1. SnO2 in the amorphous state, reaction Sn-O + CH3OH → Sn-OCH3 + H-O of one molecule with one Sn-O bond, lowest found in a search over such bonds: r2SCAN+rVV10 (remark: barely checked against measurements; a learned potential made the glass; probably about 0.2 eV too low, to judge by coupled cluster on molecules; the search is unsure in glasses with a metal; the molecule may have easier ways to react; the attacked bond doesn't fully break) ΔE‡ (relative to the separated gas molecule and glass) 1.08 eV
2. SiOCN (amorphous, 11 at% H, model formula Si40O40N18C10H14), reaction Si-O + HBr → Si-Br + H-O of one molecule with one Si-O bond, at one 1.62 Å bond picked as typical, with the attacked Si bonded to 3 O and 1 N, and the leaving O to 2 Si at an angle of 120° to the bond: r2SCAN on r2SCAN+rVV10 geometries (remark: barely checked against measurements; the glass is a bond-switching model; probably about 0.2 eV too low, to judge by coupled cluster on molecules; the highest of 2 saddles; the attacked bond doesn't fully break; the search may have missed a lower form) ΔE‡ (relative to the separated gas molecule and glass) 2.82 eV, ΔE‡ relative to the molecule's lowest minimum beside the bond 2.96 eV
3. organosilicate glass (SiCOH) in porous form (methyl:Si = 2:3, cell formula Si27C18O45H54), reaction Si-CH3 + HBr → Si-Br + CH4 of one molecule with one Si-CH3 bond, mean over 3 typical bonds: r2SCAN+rVV10 (remark: barely checked against measurements; the glass is a bond-switching model; probably about 0.2 eV too low, to judge by coupled cluster on molecules) ΔE‡ (relative to the separated gas molecule and glass) 1.50 eV, ΔE‡ relative to the molecule's lowest minimum beside the bond 1.87 eV
4. amorphous Al2SiO5, reaction Al-O + NH3 → Al-NH2 + H-O of one molecule with one Al-O bond, at one 1.7 Å bond picked for a low transition state, with the attacked Al bonded to 4 O, and the leaving O to 2 Al at an angle of 126° to the bond: PBE0-D3(BJ) on r2SCAN+rVV10 geometries (remark: barely checked against measurements; a learned potential made the glass; other bonds change too; probably about 0.2 eV too low, to judge by coupled cluster on molecules; the search is unsure in glasses with a metal; the attacked bond doesn't fully break) ΔE‡ (relative to the separated gas molecule and glass) -0.14 eV
5. GeSe in the amorphous state, reaction Ge-Se + NH3 → Ge-NH2 + H-Se of one molecule with one Ge-Se bond, mean over 3 typical bonds: rev-vdW-DF2 on r2SCAN+rVV10 geometries (remark: barely checked against measurements; a learned potential made the glass; probably about 0.2 eV too low, to judge by coupled cluster on molecules; many such bonds gave no path; at some sites the attacked bond doesn't fully break; a higher saddle may lie on the way; at some sites a higher saddle may lie on the way) ΔE‡ (relative to the separated gas molecule and glass) 1.60 eV
6. amorphous Nb2O5, reaction Nb-O + H2 → Nb-H + H-O of one molecule with one Nb-O bond, mean over 3 typical bonds: PBE0-D3(BJ) on r2SCAN+rVV10 geometries (remark: barely checked against measurements; a learned potential made the glass; probably about 0.2 eV too low, to judge by coupled cluster on molecules; the search is unsure in glasses with a metal; reducing the cations instead may be far more favourable; at some sites the attacked bond doesn't fully break; at some sites a higher saddle may lie on the way) ΔE‡ (relative to the separated gas molecule and glass) 1.69 eV
7. amorphous Si-O-C network in which 9% of the atoms are C and none are H (model stoichiometry Si42C10O64), reaction Si-C + CH3OH → Si-OCH3 + H-C of one molecule with one Si-C bond, at one 1.94 Å bond picked for a low transition state, with the attacked Si bonded to 3 O and 1 C, and the leaving C to 4 Si at angles of 106°, 110° and 114° to the bond: r2SCAN on r2SCAN+rVV10 geometries (remark: barely checked against measurements; the glass is a bond-switching model; probably about 0.2 eV too low, to judge by coupled cluster on molecules) ΔE‡ (relative to the separated gas molecule and glass) 0.63 eV, ΔE‡ relative to the molecule's lowest minimum beside the bond 0.99 eV
8. sp²-hybridized amorphous BN, reaction B-N + H2S → B-SH + H-N of one molecule with one B-N bond, at one 1.51 Å bond picked as typical, with the attacked B bonded to 3 N, and the leaving N to 3 B at angles of 102° and 125° to the bond: PBE0-D3(BJ) on r2SCAN+rVV10 geometries (remark: barely checked against measurements; the glass is a bond-switching model; probably about 0.2 eV too low, to judge by coupled cluster on molecules; the highest of 3 saddles; a higher saddle may lie on the way) ΔE‡ (relative to the separated gas molecule and glass) 2.79 eV, ΔE‡ relative to the molecule's lowest minimum beside the bond 2.99 eV